Within HSE, S_N in CNNb2 (Cmc21, no. 36) (1/8 substitution) is found to have a density of states within about 0.4 eV of the Fermi level of 0.395 states/eV per atom.

GaIr3Zn2 (Cmmm, no. 65) was studied in DFT-LDA, where its density of states within about 0.4 eV of the Fermi level equals 0.494 states/eV per atom.

TiMnGaC (P-6m2) was studied in r²SCAN, where its density of states within about 0.4 eV of the Fermi level equals 0.603 states/eV per atom and its largest spin moment on one atom equals 2.288 μB.

Ga_Y⁰ in GaScY (P4/nmm, no. 129) (24-site supercell) was studied in HSE, where its density of states within about 0.4 eV of the Fermi level equals 0.632 states/eV per atom.

Ta_Ca (next to 6 Ge) in CaGeIn (P63/mmc, no. 194) (doped with 6.25% tantalum) was studied in GGA-PBEsol, where its density of states within about 0.4 eV of the Fermi level equals 0.323 states/eV per atom.

NiCuZnAl (P4mm) was studied in MS1, where its density of states within about 0.4 eV of the Fermi level equals 0.344 states/eV per atom.

Within r²SCAN, a neutral Ru interstitial in LaRuSn (C2/m) (36-atom cell) is found to have a density of states within about 0.4 eV of the Fermi level of 0.541 states/eV per atom.

cubic PdSe2 was studied in TASK, where its density of states within about 0.4 eV of the Fermi level equals 0.529 states/eV per atom.

Ga_Si in Ge2Rh5Si (Pbam, no. 55) (1/4 substitution) was studied in HSE, where its density of states within about 0.4 eV of the Fermi level equals 0.387 states/eV per atom.

A neutral Mo-on-W antisite (site 3 of 3) in WMo (Amm2) (36-atom cell) was studied in GGA-PBEsol, where its density of states within about 0.4 eV of the Fermi level equals 0.596 states/eV per atom.

Within HSE, Ag_Au (site 1 of 2) in Au3BiSr4 (I4/mmm, no. 139) (1/15 substitution) is found to have a density of states within about 0.4 eV of the Fermi level of 0.430 states/eV per atom.

Within BLYP, Vac_N⁰ (site 2 of 2) in C3Ga2Hf8N3 (P-3m1, no. 164) (48-site supercell) is found to have a density of states within about 0.4 eV of the Fermi level of 0.310 states/eV per atom.

AgNTi2Zr (P4/mmm, no. 123) was studied in GGA-PBEsol, where its density of states within about 0.4 eV of the Fermi level equals 0.797 states/eV per atom.

CSi (Cm, no. 8) was studied in r2SCAN-L, where its density of states within about 0.4 eV of the Fermi level equals 0.075 states/eV per atom.

Within r²SCAN, H_N (site 1 of 7) in N7NbTi3Zr3 (Cm, no. 8) (1/21 substitution) is found to have a density of states within about 0.4 eV of the Fermi level of 0.388 states/eV per atom.

Vac_Cu⁰ (site 2 of 2) in AlCu6Mg (P-6m2, no. 187) (24-site supercell) was studied in r²SCAN, where its density of states within about 0.4 eV of the Fermi level equals 0.265 states/eV per atom.

N_i⁰ in BiCu2Sc2 (P4/mbm, no. 127) (30-site supercell) was studied in GGA-PBEsol, where its density of states within about 0.4 eV of the Fermi level equals 0.515 states/eV per atom.

Pb_Al (site 3 of 3) in Al5Ni4Ru (P4/mmm, no. 123) (1/20 substitution) was studied in r²SCAN, where its density of states within about 0.4 eV of the Fermi level equals 0.433 states/eV per atom.

Within GGA-PBEsol, Ni substituting for Fe in VFeIrRh (I-4m2) (1 in 8) (remark: doubtful) is found to have a density of states within about 0.4 eV of the Fermi level of 0.920 states/eV per atom, a spin polarisation near the Fermi level of -1.15 %, a net spin moment of the cell of 3.017 μB and a largest spin moment on one atom of 2.337 μB.

Within HSE06+D3(BJ), Ga_Ta (site 1 of 3) in Se2Ta (P-6m2, no. 187) (doped with 6.25% gallium) is found to have a density of states within about 0.4 eV of the Fermi level of 0.440 states/eV per atom.

Vac_Ni⁰ in B2Mg2NiRh5 (P4/mbm, no. 127) (40-site supercell) was studied in r²SCAN, where its density of states within about 0.4 eV of the Fermi level equals 0.525 states/eV per atom, its spin polarisation near the Fermi level equals -18.67 % and its largest spin moment on one atom equals 1.033 μB.

A neutral Pt vacancy (site 1 of 4) in Ca3LaPt8 (P3m1) (36-atom cell) was studied in GGA-PBEsol, where its density of states within about 0.4 eV of the Fermi level equals 0.568 states/eV per atom.

A neutral N interstitial in AgSb3 (R-3m) (52-atom cell) was studied in HSE, where its density of states within about 0.4 eV of the Fermi level equals 0.407 states/eV per atom.

Within r2SCAN+D3(BJ)+SOC, a neutral S vacancy (site 6 of 8) in W2TiMoS8 (P3m1) (48-atom cell) is found to have a density of states within about 0.4 eV of the Fermi level of 0.155 states/eV per atom.

NP-LaPdSn was studied in r2SCAN+SOC, where its density of states within about 0.4 eV of the Fermi level equals 0.657 states/eV per atom.

Sn substituting for Al in Nb5Al (C2/m) (1 in 4) was studied in GGA-PBEsol, where its density of states within about 0.4 eV of the Fermi level equals 0.896 states/eV per atom.

A neutral Au interstitial in Zr4Au3In (P4/mmm) (32-atom cell) was studied in GGA-PBEsol, where its density of states within about 0.4 eV of the Fermi level equals 0.885 states/eV per atom.

A neutral Pt vacancy in TiMn2Pt (P4/mmm) (32-atom cell) was studied in r²SCAN, where its density of states within about 0.4 eV of the Fermi level equals 0.863 states/eV per atom, its spin polarisation near the Fermi level equals 7.42 %, its net spin moment of the cell equals 1.589 μB and its largest spin moment on one atom equals 3.889 μB.

MoAl5 (P6322) was studied in r²SCAN, where its density of states within about 0.4 eV of the Fermi level equals 0.184 states/eV per atom.

ZrTe (P-6m2) was studied in OFR2, where its density of states within about 0.4 eV of the Fermi level equals 0.269 states/eV per atom.

Within r²SCAN, B_O in cubic BaFeO3 (Pm-3m, no. 221) (1/24 substitution) is found to have a density of states within about 0.4 eV of the Fermi level of 0.106 states/eV per atom, a spin polarisation near the Fermi level of -26.63 %, a net spin moment of the cell of 35 μB and a largest spin moment on one atom of 3.841 μB.

Within HSE, P3Rh4Sr (P4/mmm, no. 123) is found to have a density of states within about 0.4 eV of the Fermi level of 0.266 states/eV per atom.